DFT results

| formula | system | method | remark | result |
|---|---|---|---|---|
| gaseous AgCp⁺ | doublet, cation of: (cyclopentadienyl)silver | ωB97X-D3(BJ) | - | net atomic charge of silver in the Hirshfeld scheme 0.68 e; Hirshfeld charge of the cyclopentadienyl ligand 0.32 e; Ag Hirshfeld spin population 0.06; Hirshfeld ρ_spin(Cp) 0.95 |
| SiH4* → SiH3* + H* on Mo(110) precovered with 8.0 O/nm² | in-plane cell area 1.12 nm² | optB88-vdW//rev-vdW-DF2 | not checked against measurements; the layer rearranges into a higher form than its reference, and a lower one may exist; an adsorbed state may be short-lived; it may split as it lands | reaction energy for separately adsorbed reactants and products 0.24 eV |
| the asymmetric 43.2° grain boundary (5 -8 4)/(-10 -2 1) (Σ35) in L12 Al3Li | - | r²SCAN | - | radius of the largest empty sphere, measured to the nearest nucleus 2.28 Å |
| gas-phase reaction Al(N(CH3)2)2(CH3) → Al(N(CH3)2)2 + CH3 | - | a collision-limit estimate on CCSD(T)//PBE0-D3(BJ) with Lindemann falloff | not checked against measurements | upper bound on the rate constant as log10(k/s⁻¹), 300 °C, 100 Pa N2 -14.0 |